Calculated properties

We ran r2SCAN+rVV10 on amorphous 33.3Bi2O3–66.7ZrO2 (mol%) (remark: a learned potential made the glass) and found that its Young's modulus is 79.4 GPa, its mean cationic coordination number ⟨CN⟩ is 5.80, its average distance between bonded atoms is 2.197 Å and its formation energy E_f is -2.57 eV atom⁻¹.
We ran r2SCAN+rVV10 on a-B62N38 (ρ = 2.147 g/cm³) (remark: a learned potential made the glass) and found that its Young's modulus is 196 GPa, its average atomic coordination is 3.48, its average distance between bonded atoms is 1.554 Å, its formation energy E_f is -0.621 eV atom⁻¹ and its hydrostatic pressure P is 1.1 GPa.
We ran r2SCAN+rVV10 on a-Si62N38 (ρ = 2.305 g/cm³) (remark: a learned potential made the glass) and found that its Young's modulus is 141 GPa, its average atomic coordination is 3.56, its average distance between bonded atoms is 1.991 Å, its formation energy E_f is -0.531 eV atom⁻¹ and its hydrostatic pressure P is -5.1 GPa.
We ran r2SCAN+rVV10 on amorphous C75H25 at 2.653 g/cm³ (remark: a learned potential made the glass) and found that its Young's modulus is 472 GPa, its average atomic coordination is 3.61, its average distance between bonded atoms is 1.502 Å, its formation energy E_f is 0.355 eV atom⁻¹ and its hydrostatic pressure P is 18 GPa.
When a-C50B40Si10 (ρ = 2.527 g/cm³) is calculated with r2SCAN+rVV10 (remark: a learned potential made the glass), the Young's modulus is 293 GPa, the average distance between bonded atoms is 1.663 Å, the formation energy E_f is 0.306 eV atom⁻¹ and the hydrostatic pressure P is -0.72 GPa.
When a-N38Si32H30 (ρ = 2.687 g/cm³) is calculated with r2SCAN+rVV10 (remark: a learned potential made the glass), the Young's modulus is 183 GPa, the average distance between bonded atoms is 1.755 Å, the formation energy E_f is -0.690 eV atom⁻¹ and the hydrostatic pressure P is 5.2 GPa.
When a-C (ρ = 3.639 g/cm³) is calculated with r2SCAN+rVV10 (remark: a learned potential made the glass), the Young's modulus is 1130 GPa, the average atomic coordination is 3.96, the average distance between bonded atoms is 1.506 Å, the formation energy E_f is 0.614 eV atom⁻¹ and the hydrostatic pressure P is 42 GPa.
We ran r2SCAN+rVV10 on amorphous N37Si36H27 at 2.754 g/cm³ (remark: a learned potential made the glass) and found that its Young's modulus is 181 GPa, its average distance between bonded atoms is 1.762 Å, its formation energy E_f is -0.663 eV atom⁻¹ and its hydrostatic pressure P is 5.8 GPa.
We ran r2SCAN+rVV10 on a-N51Si49 (ρ = 2.551 g/cm³) (remark: a learned potential made the glass) and found that its Young's modulus is 187 GPa, its average atomic coordination is 3.45, its average distance between bonded atoms is 1.832 Å, its formation energy E_f is -0.839 eV atom⁻¹ and its hydrostatic pressure P is -6.5 GPa.
We ran r2SCAN+rVV10 on a-B44H35C21 (ρ = 2.160 g/cm³) (remark: a learned potential made the glass) and found that its Young's modulus is 266 GPa, its average atomic coordination is 5.05, its average distance between bonded atoms is 1.687 Å, its formation energy E_f is 0.213 eV atom⁻¹ and its hydrostatic pressure P is 17 GPa.
We ran r2SCAN+rVV10 on a-B45C35H20 (ρ = 2.203 g/cm³) (remark: a learned potential made the glass) and found that its Young's modulus is 243 GPa, its average atomic coordination is 4.34, its average distance between bonded atoms is 1.646 Å, its formation energy E_f is 0.261 eV atom⁻¹ and its hydrostatic pressure P is 6.0 GPa.
We ran r2SCAN+rVV10 on a-B54Si22N18O6 (ρ = 2.305 g/cm³) (remark: a learned potential made the glass) and found that its Young's modulus is 170 GPa, its average atomic coordination is 4.03, its average distance between bonded atoms is 1.806 Å, its formation energy E_f is -0.332 eV atom⁻¹ and its hydrostatic pressure P is -2.3 GPa.
We ran r2SCAN+rVV10 on a-Si64N36 (ρ = 2.308 g/cm³) (remark: a learned potential made the glass) and found that its Young's modulus is 141 GPa, its average atomic coordination is 3.58, its average distance between bonded atoms is 2.006 Å, its formation energy E_f is -0.492 eV atom⁻¹ and its hydrostatic pressure P is -3.4 GPa.
When a-C55B45 (ρ = 2.106 g/cm³) is calculated with r2SCAN+rVV10 (remark: a learned potential made the glass), the Young's modulus is 245 GPa, the average atomic coordination is 3.65, the average distance between bonded atoms is 1.592 Å, the formation energy E_f is 0.399 eV atom⁻¹ and the hydrostatic pressure P is -4.0 GPa.
When a-C72Si28 (ρ = 2.599 g/cm³) is calculated with r2SCAN+rVV10 (remark: a learned potential made the glass), the Young's modulus is 245 GPa, the average atomic coordination is 3.53, the average distance between bonded atoms is 1.745 Å, the formation energy E_f is 0.520 eV atom⁻¹ and the hydrostatic pressure P is -0.93 GPa.
We ran r2SCAN+rVV10 on amorphous B37N31C27H5 at 2.925 g/cm³ (remark: a learned potential made the glass) and found that its Young's modulus is 457 GPa.